{"formula": "amorphous In-Ga-Zn oxide (In:Ga:Zn = 3:1:2)", "case": "O atom (bonded to 4 In; 3.50 Å from the defect) at an O vacancy holding two H (charge +2; as one H on metal and a hydroxyl; the missing O was bonded to 1 In and 2 Zn; nearest metals Zn at 1.9 Å, Zn at 2.0 Å, In at 2.1 Å, In at 3.3 Å and Ga at 3.4 Å)", "xc": "LAK on r²SCAN geometries", "remark": "such values missed their lab check; a learned potential made the glass", "C_Q (e²qQ/h) of ¹⁷O [MHz]": 4.15}
{"formula": "a-InGaO (In:Ga = 1:5)", "case": "O atom (neighbours Ga at 1.80 Å (which has 4 O), Ga at 1.93 Å (5 O), Ga at 1.93 Å (4 O); 3.21 Å from the defect) at interstitial H (charge -1; as H on metal; nearest metals Ga at 1.5 Å, Ga at 2.3 Å, Ga at 2.9 Å, Ga at 3.3 Å and In at 3.4 Å)", "xc": "LAK on r²SCAN geometries", "remark": "such values missed their lab check; a learned potential made the glass; usually not the lowest form at this charge", "C_Q (e²qQ/h) of ¹⁷O [MHz]": 5.01, "electric-field-gradient (EFG) asymmetry η": 0.83}
{"formula": "a-GaZnO (Ga:Zn = 1:1)", "case": "O atom (bonded to 1 Ga and 2 Zn; 3.15 Å from the defect) at an O vacancy (charge 0; the missing O was bonded to 2 Ga and 1 Zn; nearest metals Zn at 1.4 Å, Ga at 1.7 Å, Ga at 3.0 Å, Ga at 3.1 Å and Ga at 3.4 Å)", "xc": "DFT (r2SCAN)", "remark": "such values missed their lab check; a learned potential made the glass; the sign means little, as η is near 1", "C_Q (e²qQ/h) of ¹⁷O [MHz]": -3.88, "electric-field-gradient (EFG) asymmetry η": 0.93}
{"formula": "a-InZnO (In:Zn = 2:1)", "case": "O atom (bonded to 3 In and 1 Zn; 3.85 Å from the defect) at interstitial H (charge -1; as a hydroxyl; nearest metals In at 2.2 Å, In at 2.5 Å, Zn at 2.5 Å, In at 2.9 Å and Zn at 3.2 Å)", "xc": "LAK on r²SCAN geometries", "remark": "such values missed their lab check; a learned potential made the glass; it may ionize in a larger cell; metals trap two of the electrons, and in HSE06 such forms are almost never as stable as charge +1", "C_Q (e²qQ/h) of ¹⁷O [MHz]": 1.79}
{"formula": "amorphous indium gallium zinc oxide with an atomic ratio of In:Ga:Zn = 1:4:1", "case": "O atom (bonded to 3 In and 1 Ga; 3.69 Å from the defect) at an O vacancy (charge +2; the missing O was bonded to 1 In, 2 Ga and 1 Zn; nearest metals In at 2.4 Å, Ga at 2.5 Å, Zn at 2.7 Å, Ga at 2.8 Å and Zn at 3.2 Å)", "xc": "LAK on r²SCAN geometries", "remark": "such values missed their lab check; a learned potential made the glass; includes a lasting rearrangement of the glass", "C_Q (e²qQ/h) of ¹⁷O [MHz]": 2.71}
{"formula": "amorphous indium gallium zinc oxide with an atomic ratio of In:Ga:Zn = 2:1:2", "case": "O atom (bonded to 1 In and 3 Zn at 1.93 to 2.21 Å), melt-quench model no. 5, without defects", "xc": "r²SCAN with semicore states", "remark": "such values missed their lab check; a learned potential made the glass", "C_Q (e²qQ/h) of ¹⁷O [MHz]": 1.70}
{"formula": "amorphous indium gallium zinc oxide with an atomic ratio of In:Ga:Zn = 1:3:6", "case": "O atom (bonded to 1 In, 1 Ga and 1 Zn; 2.86 Å from the defect) at an O vacancy holding one H (charge -1; as H on metal; the missing O was bonded to 2 Ga and 1 Zn; nearest metals Ga at 1.7 Å, Zn at 1.9 Å, Ga at 2.5 Å, Zn at 3.2 Å and Ga at 3.3 Å)", "xc": "HSE06 on r²SCAN geometries", "remark": "such values missed their lab check; a learned potential made the glass; it may ionize in a larger cell; metals trap two of the electrons, and in HSE06 such forms are almost never as stable as charge +1", "C_Q (e²qQ/h) of ¹⁷O [MHz]": 3.95}
{"formula": "a-InGaO (In:Ga = 1:1)", "case": "O atom (bonded to 2 In and 1 Ga; 3.06 Å from the defect) at an O vacancy (charge 0; the missing O was bonded to 1 In and 2 Ga; nearest metals In at 1.3 Å, Ga at 1.6 Å, In at 3.5 Å, Ga at 3.5 Å and Ga at 3.5 Å)", "xc": "DFT (r2SCAN)", "remark": "such values missed their lab check; a learned potential made the glass; includes a lasting rearrangement of the glass", "C_Q (e²qQ/h) of ¹⁷O [MHz]": 6.09, "electric-field-gradient (EFG) asymmetry η": 0.24}
{"formula": "a-InGaO (In:Ga = 3:1)", "case": "O atom (bonded to 4 In at 2.19 to 2.36 Å), melt-quench model no. 6, without defects", "xc": "r²SCAN with semicore states", "remark": "such values missed their lab check; a learned potential made the glass", "C_Q (e²qQ/h) of ¹⁷O [MHz]": -2.73}
{"formula": "amorphous indium gallium zinc oxide with an atomic ratio of In:Ga:Zn = 2:1:1", "case": "O atom (bonded to 1 In, 1 Ga and 2 Zn at 1.85 to 2.18 Å), melt-quench model no. 8, without defects", "xc": "r²SCAN with semicore states", "remark": "such values missed their lab check; a learned potential made the glass; the sign means little, as η is near 1", "C_Q (e²qQ/h) of ¹⁷O [MHz]": 3.88}
{"formula": "amorphous indium gallium zinc oxide with an atomic ratio of In:Ga:Zn = 1:2:1", "case": "O atom (bonded to 1 In, 1 Ga and 1 Zn; 2.90 Å from the defect) at an O vacancy holding one H (charge -1; as H on metal; the missing O was bonded to 1 In and 2 Ga; nearest metals Ga at 1.9 Å, In at 2.0 Å, Ga at 2.5 Å, Zn at 2.7 Å and In at 3.1 Å)", "xc": "DFT (r2SCAN)", "remark": "such values missed their lab check; a learned potential made the glass; metals trap two of the electrons, and in HSE06 such forms are almost never as stable as charge +1; includes a lasting rearrangement of the glass", "C_Q (e²qQ/h) of ¹⁷O [MHz]": 4.83, "electric-field-gradient (EFG) asymmetry η": 0.87}
{"formula": "a-GaZnO (Ga:Zn = 2:1)", "case": "O atom (bonded to 2 Ga and 1 Zn; 2.48 Å from the defect) at an O vacancy holding one H (charge -1; as H on metal; the missing O was bonded to 2 Ga and 2 Zn; nearest metals Ga at 1.8 Å, Zn at 2.1 Å, Zn at 2.1 Å, Ga at 2.4 Å and Ga at 3.3 Å)", "xc": "LAK on r²SCAN geometries", "remark": "such values missed their lab check; a learned potential made the glass; metals trap two of the electrons; includes a lasting rearrangement of the glass", "C_Q (e²qQ/h) of ¹⁷O [MHz]": 5.05}
{"formula": "amorphous indium gallium zinc oxide with an atomic ratio of In:Ga:Zn = 1:3:2", "case": "O atom (bonded to 1 In, 1 Ga and 2 Zn; 3.84 Å from the defect) at interstitial H (charge -1; as H on metal; nearest metals Zn at 1.8 Å, In at 2.0 Å, Zn at 2.6 Å, Ga at 2.8 Å and Ga at 2.9 Å)", "xc": "LAK on r²SCAN geometries", "remark": "such values missed their lab check; a learned potential made the glass; usually not the lowest form at this charge", "C_Q (e²qQ/h) of ¹⁷O [MHz]": 3.43}
{"formula": "amorphous form of Ga2O3", "case": "O atom (bonded to 3 Ga; to 4 Ga without the defect; 3.93 Å from the defect) at interstitial H (charge -1; as a hydroxyl; nearest metals Ga at 2.4 Å, Ga at 2.5 Å, Ga at 2.7 Å, Ga at 3.3 Å and Ga at 3.3 Å)", "xc": "LAK on r²SCAN geometries", "remark": "such values missed their lab check; a learned potential made the glass; metals trap two of the electrons; includes a lasting rearrangement of the glass", "C_Q (e²qQ/h) of ¹⁷O [MHz]": 3.72}
{"formula": "amorphous phase of InGaZnO4 (3 K/ps quench)", "case": "O atom (bonded to 2 In, 1 Ga and 1 Zn; to 2 In and 1 Ga without the defect; 2.90 Å from the defect) at an O vacancy (charge 0; the missing O was bonded to 2 In and 2 Zn; nearest metals In at 1.9 Å, In at 1.9 Å, Zn at 2.2 Å, Zn at 2.3 Å and Ga at 3.4 Å)", "xc": "DFT (r2SCAN)", "remark": "such values missed their lab check; a learned potential made the glass; the sign means little, as η is near 1", "C_Q (e²qQ/h) of ¹⁷O [MHz]": -2.71, "electric-field-gradient (EFG) asymmetry η": 0.96}
{"formula": "a-GaZnO (Ga:Zn = 1:2)", "case": "O atom (bonded to 1 Ga and 3 Zn; 2.62 Å from the defect) at an O vacancy holding one H (charge -1; as H on metal; the missing O was bonded to 1 Ga and 3 Zn; nearest metals Zn at 1.7 Å, Ga at 1.9 Å, Zn at 1.9 Å, Zn at 2.0 Å and Zn at 3.5 Å)", "xc": "DFT (r2SCAN)", "remark": "such values missed their lab check; a learned potential made the glass; it may ionize in a larger cell; metals trap two of the electrons, and in HSE06 such forms are almost never as stable as charge +1; the sign means little, as η is near 1", "C_Q (e²qQ/h) of ¹⁷O [MHz]": 2.43, "electric-field-gradient (EFG) asymmetry η": 0.93}
{"formula": "amorphous indium gallium zinc oxide with an atomic ratio of In:Ga:Zn = 5:1:6", "case": "O atom (bonded to 3 In and 1 Ga at 1.88 to 2.34 Å), melt-quench model no. 7, without defects", "xc": "r²SCAN with semicore states", "remark": "such values missed their lab check; a learned potential made the glass", "C_Q (e²qQ/h) of ¹⁷O [MHz]": 3.56}
{"formula": "a-InZnO (In:Zn = 5:1)", "case": "O atom (bonded to 4 In at 2.14 to 2.22 Å) (the higher in coupling of 2 such), melt-quench model no. 3, without defects", "xc": "r²SCAN with semicore states", "remark": "such values missed their lab check; a learned potential made the glass", "C_Q (e²qQ/h) of ¹⁷O [MHz]": 1.82}
{"formula": "amorphous indium gallium zinc oxide with an atomic ratio of In:Ga:Zn = 3:2:1", "case": "O atom (bonded to 3 In and 1 Ga; 3.56 Å from the defect) at an O vacancy holding two H (charge +2; as one H on metal and a hydroxyl; the missing O was bonded to 3 In and 1 Ga; nearest metals In at 2.1 Å, In at 2.2 Å, Ga at 2.4 Å, In at 2.4 Å and Ga at 3.7 Å)", "xc": "DFT (r2SCAN)", "remark": "such values missed their lab check; a learned potential made the glass", "C_Q (e²qQ/h) of ¹⁷O [MHz]": 4.70, "electric-field-gradient (EFG) asymmetry η": 0.45}
{"formula": "amorphous In-Zn oxide (In:Zn = 1:2)", "case": "O atom (bonded to 3 In and 1 Zn; to 3 In and 2 Zn without the defect; 3.27 Å from the defect) at interstitial H (charge -1; as H on metal; nearest metals Zn at 1.7 Å, In at 2.0 Å, Zn at 2.7 Å, In at 2.8 Å and Zn at 2.9 Å)", "xc": "HSE06 on r²SCAN geometries", "remark": "such values missed their lab check; a learned potential made the glass; usually not the lowest form at this charge; includes a lasting rearrangement of the glass", "C_Q (e²qQ/h) of ¹⁷O [MHz]": 2.50}
{"formula": "a-InGaO (In:Ga = 2:1)", "case": "O atom (bonded to 2 In and 1 Ga; 3.93 Å from the defect) at interstitial H (charge -1; as a hydroxyl; nearest metals In at 2.1 Å, In at 2.4 Å, In at 2.4 Å, In at 2.7 Å and In at 2.8 Å)", "xc": "HSE06 on r²SCAN geometries", "remark": "such values missed their lab check; a learned potential made the glass; the structure isn't a minimum in HSE06; it may ionize in a larger cell; metals trap two of the electrons, and in HSE06 such forms are almost never as stable as charge +1", "C_Q (e²qQ/h) of ¹⁷O [MHz]": 4.53}
{"formula": "a-GaZnO (Ga:Zn = 1:5)", "case": "O atom (bonded to 1 Ga and 3 Zn; 2.77 Å from the defect) at an O vacancy holding two H (charge +2; as one H on metal and a hydroxyl; the missing O was bonded to 2 Ga and 1 Zn; nearest metals Ga at 1.7 Å, Zn at 2.0 Å, Ga at 2.9 Å, Zn at 3.0 Å and Ga at 3.3 Å)", "xc": "DFT (r2SCAN)", "remark": "such values missed their lab check; a learned potential made the glass; the sign means little, as η is near 1", "C_Q (e²qQ/h) of ¹⁷O [MHz]": -2.11, "electric-field-gradient (EFG) asymmetry η": 0.95}
{"formula": "amorphous indium gallium zinc oxide with an atomic ratio of In:Ga:Zn = 4:1:1", "case": "O atom (bonded to 1 In, 1 Ga and 1 Zn; 2.94 Å from the defect) at an O vacancy (charge +2; the missing O was bonded to 2 In and 1 Zn; nearest metals Zn at 1.9 Å, In at 1.9 Å, In at 2.3 Å, In at 3.1 Å and In at 3.2 Å)", "xc": "HSE06 on r²SCAN geometries", "remark": "such values missed their lab check; a learned potential made the glass", "C_Q (e²qQ/h) of ¹⁷O [MHz]": 6.13}
{"formula": "amorphous indium gallium zinc oxide with an atomic ratio of In:Ga:Zn = 2:1:3", "case": "O atom (bonded to 1 In, 1 Ga and 2 Zn at 1.93 to 2.13 Å), melt-quench model no. 3, without defects", "xc": "LAK on r²SCAN geometries", "remark": "such values missed their lab check; a learned potential made the glass", "C_Q (e²qQ/h) of ¹⁷O [MHz]": 1.85}
{"formula": "a-InZnO (In:Zn = 1:5)", "case": "O atom (bonded to 4 Zn; 2.54 Å from the defect) at an O vacancy (charge +2; the missing O was bonded to 2 In and 2 Zn; nearest metals Zn at 2.0 Å, In at 2.4 Å, Zn at 2.6 Å, In at 2.9 Å and Zn at 3.3 Å)", "xc": "DFT (r2SCAN)", "remark": "such values missed their lab check; a learned potential made the glass", "C_Q (e²qQ/h) of ¹⁷O [MHz]": 2.17, "electric-field-gradient (EFG) asymmetry η": 0.42}
{"formula": "amorphous indium gallium zinc oxide with an atomic ratio of In:Ga:Zn = 10:1:1", "case": "O atom (bonded to 3 In and 1 Ga; 2.92 Å from the defect) at an O vacancy with one H 3.1 Å away (charge -1; as H on metal; the missing O was bonded to 4 In; the metals nearest to the vacant site are In at 1.7 Å, In at 1.9 Å, In at 2.2 Å, In at 3.1 Å and In at 3.7 Å)", "xc": "LAK on r²SCAN geometries", "remark": "such values missed their lab check; a learned potential made the glass; it may ionize in a larger cell; metals trap two of the electrons, and in HSE06 such forms are almost never as stable as charge +1", "C_Q (e²qQ/h) of ¹⁷O [MHz]": 2.69}
{"formula": "a-InZnO (In:Zn = 1:3)", "case": "O atom (bonded to 4 Zn; 3.96 Å from the defect) at interstitial H (charge -1; as a hydroxyl; nearest metals Zn at 2.5 Å, In at 2.5 Å, Zn at 2.6 Å, In at 2.7 Å and Zn at 2.7 Å)", "xc": "HSE06 on r²SCAN geometries", "remark": "such values missed their lab check; a learned potential made the glass; it may ionize in a larger cell; metals trap two of the electrons, and in HSE06 such forms are almost never as stable as charge +1", "C_Q (e²qQ/h) of ¹⁷O [MHz]": -2.17}
{"formula": "amorphous In-Ga-Zn oxide (In:Ga:Zn = 2:3:1)", "case": "O atom (bonded to 2 In, 1 Ga and 1 Zn; 3.52 Å from the defect) at interstitial H (charge -1; as a hydroxyl; nearest metals Ga at 2.4 Å, Ga at 2.5 Å, In at 2.6 Å, Ga at 2.8 Å and In at 3.2 Å)", "xc": "HSE06 on r²SCAN geometries", "remark": "such values missed their lab check; a learned potential made the glass; the structure isn't a minimum in HSE06; metals trap two of the electrons, and in HSE06 such forms are almost never as stable as charge +1", "C_Q (e²qQ/h) of ¹⁷O [MHz]": 2.12}
{"formula": "amorphous In-Ga-Zn oxide (In:Ga:Zn = 1:1:2)", "case": "O atom (bonded to 2 In and 2 Zn; 3.63 Å from the defect) at an O vacancy holding one H (charge +1; as H on metal; the missing O was bonded to 1 Ga and 2 Zn; nearest metals Ga at 1.9 Å, Zn at 1.9 Å, Zn at 2.5 Å, Ga at 3.3 Å and Zn at 3.4 Å)", "xc": "HSE06 on r²SCAN geometries", "remark": "such values missed their lab check; a learned potential made the glass", "C_Q (e²qQ/h) of ¹⁷O [MHz]": 3.61}
{"formula": "amorphous In2O3", "case": "O atom (bonded to 3 In; 3.04 Å from the defect) at an O vacancy holding two H (charge 0; as two H on metals; the missing O was bonded to 3 In; nearest metals In at 2.2 Å, In at 2.3 Å, In at 2.4 Å, In at 3.2 Å and In at 3.2 Å)", "xc": "HSE06 on r²SCAN geometries", "remark": "such values missed their lab check; a learned potential made the glass", "C_Q (e²qQ/h) of ¹⁷O [MHz]": -3.64}
{"formula": "a-InGaO (In:Ga = 1:2)", "case": "O atom (bonded to 2 Ga; to 1 In and 2 Ga without the defect; 3.71 Å from the defect) at an O vacancy holding two H (charge 0; as two H on metals; the missing O was bonded to 2 In and 1 Ga; nearest metals Ga at 1.9 Å, Ga at 2.7 Å, In at 2.9 Å, Ga at 3.2 Å and In at 3.3 Å)", "xc": "LAK on r²SCAN geometries", "remark": "such values missed their lab check; a learned potential made the glass", "C_Q (e²qQ/h) of ¹⁷O [MHz]": 3.69}
{"formula": "a-GaZnO (Ga:Zn = 5:1)", "case": "O atom (bonded to 3 Ga and 1 Zn; 3.95 Å from the defect) at an O vacancy with one H 2.9 Å away (charge -1; as H on metal; the missing O was bonded to 3 Ga; the metals nearest to the vacant site are Ga at 1.6 Å, Ga at 1.6 Å, Ga at 2.1 Å, Ga at 3.4 Å and Ga at 3.4 Å)", "xc": "LAK on r²SCAN geometries", "remark": "such values missed their lab check; a learned potential made the glass; metals trap two of the electrons", "C_Q (e²qQ/h) of ¹⁷O [MHz]": 3.39}